| Compound | Symmetry | measured | Theory | Result |
|---|---|---|---|---|
| monoclinic RbNa(IO3)2 | P2_1/c, #14 | - | r²SCAN | volume 18.2 Å³/atom |
| tetragonal BaPbW2O8 | I-4m2, #119 | - | r²SCAN | high-frequency dielectric constant ε∞ (r2SCAN) 3.36 |
| Ba2BiTaO6 | C2/m | - | DD-r2SCANH with spin-orbit coupling | DD-r2SCANH minimum direct gap minus fundamental gap 0.06 eV |
| SrIn2Sn2 | C2/m | - | r²SCAN | volume 29.3 Å³/atom |
| orthorhombic YAlSn | Cmcm, #63 | - | r²SCAN | volume 23.6 Å³/atom |
| monoclinic Sr2HgO2Cl2 | C2/m, #12 | - | r²SCAN | high-frequency dielectric constant ε∞ (r2SCAN) 3.33 |
| tetragonal UCoC2 | P4/nmm, #129 | - | r²SCAN | volume 11.0 Å³/atom |
| rhombohedral Cs3Zr4Se8 | R3m, #160 | - | r2SCAN+rVV10 | degree of current spin polarization (negative when minority-spin dominated) 0.0 %; root-mean-square Fermi speed ⟨v_F²⟩^(1/2) 4.84 10⁵ m/s; minimum plasma frequency over all directions 0.18 eV; ρ0λ 28.6 10⁻¹⁶ Ω m²; minimum ρλ over the transport axes 19.1 10⁻¹⁶ Ω m²; largest principal plasma frequency 3.58 eV |
| cubic perovskite BaMoO3 | - | - | PBEsol | phonon-limited resistivity along the most conductive direction at 300 K 9.08 μΩ·cm; ρ_max/ρ_min over crystal directions 1.00; line resistivity at 8 nm linewidth and 300 K (square cross-section) 16.0 μΩ·cm |
| monoclinic SrLaBr5 | Cc, #9 | - | r²SCAN | formation energy per atom -2.33 eV atom⁻¹ |
| tetragonal SrRu2Sb2 | I4/mmm, #139 | - | r²SCAN | total magnetic moment per atom 0.00 μB/atom |
| trigonal In2HfBr6 | P-3, #147 | - | r2SCAN+rVV10 | formation energy per atom -1.23 eV atom⁻¹ |
| tetragonal CuCl | I-4, #82 | CuCl (F-43m): band gap = 3.4 eV (direct) | r2SCAN+rVV10 | calculated band gap 1.20 eV |
| orthorhombic Sr2ZnO3 | Cmc2_1, #36 | - | r²SCAN | total magnetic moment per atom 0.00 μB/atom |
| cubic Lu2PdPt | Fm-3m, #225 | - | r²SCAN | solar absorptivity of a planar surface 33 %; −ε1/ε2 at 633 nm 1.07; R at 633 nm 65 %; T_vis (daylight, 10 nm thick film) 54 %; difference in %R between polarizations (λ = 633 nm) 0 points; avg. imaginary dielectric constant from band-to-band transitions (800–2500 nm) 20.2 |
| RaPb2Cl6 | P321 | - | the Bethe-Salpeter equation (on r2SCAN's bands) | Eb^BSE (lowest singlet exciton) 0.414 eV; E(first bright exciton) − E(S1) 0.000 meV; total oscillator strength of the first bright excitonic transition 0.96 per nm³; first bright exciton's oscillator strength in its most strongly absorbed polarisation 2.9 per nm³; ΔEST 305.0 meV |
| monoclinic Cs2YInBr6 | P2_1/c, #14 | - | HSE06 | calculated band gap 3.73 eV |
| rhombohedral NbReO6 | R3, #146 | - | HSE06 | calculated band gap 3.21 eV |
| MoP2Se2 | P63/mmc | - | r2SCAN+D4 | formation energy per atom -0.43 eV atom⁻¹ |
| K2CdSiTe4 | I-42m | - | r2SCAN+rVV10 | volume 32.5 Å³/atom |
| orthorhombic NaMgAs | Pnma, #62 | - | HSE06 | calculated minimum vertical gap between the valence and conduction bands 1.77 eV; D_calc 3.12 g cm⁻³; ΔE vs. competing phases -90 meV/atom |
| triclinic KWSe2 | P-1, #2 | - | r2SCAN, of the electrons alone, at long wavelengths | real part of the refractive index 3.248; double refraction 1.290 |
| cubic Ca2Pt | Fm-3m, #225 | - | r²SCAN | total magnetic moment per atom 0.00 μB/atom |
| cubic PtInGa | F-43m, #216 | - | r2SCAN+rVV10 | formation energy per atom -0.54 eV atom⁻¹ |
| monoclinic Li3PO2S2 | P2_1/c, #14 | - | r2SCAN+rVV10 | total magnetic moment per atom 0.00 μB/atom |
| monoclinic Ra2LaI4Br3 | P2_1, #4 | - | r2SCAN+rVV10 | total magnetic moment per atom 0.00 μB/atom |
| rhombohedral NaTi3N4 | R-3m, #166 | - | r²SCAN | D_calc 4.45 g cm⁻³; ΔE vs. competing phases -40 meV/atom; electronic density of states at the Fermi level N(EF) 0.29 per eV per atom |
| cubic LiSr2CuH6 | Fm-3m, #225 | - | HSE06 | calculated minimum vertical gap between the valence and conduction bands 1.56 eV |
| cubic BaSr3 | Pm-3m, #221 | - | PBEsol | D_calc 3.07 g cm⁻³; electronic density of states at the Fermi level N(EF) 1.06 per eV per atom |
| hexagonal Rb3Bi | P63/mmc | - | r2SCAN+rVV10 | hole effective mass in the heaviest direction 2.67 m0; energy separation to the next band at the valence band maximum 0.11 eV; smallest splitting between the lowest and next conduction bands near the conduction band minimum 2.01 eV; minimum VB1–VB2 splitting over states near the VBM 0.00 eV; heavier-carrier mean m* 2.53 m0; contrast between electron and hole directions 1.8 |
| cubic K3SBr | Pm-3m, #221 | - | an independent-particle absorption spectrum (r2SCAN+rVV10, shifted to HSE06's gap) | threshold energy hν for an absorption coefficient of 1 per micron 2.69 eV; independent-particle electronic dielectric constant 2.62; spread in the absorption edge across light polarizations 0.00 eV; calculated absorption onset relative to the band gap 0.03 eV |
| trigonal ThAuGe | P3m1, #156 | - | PBEsol | ρ(300 K) 72.2 μΩ·cm |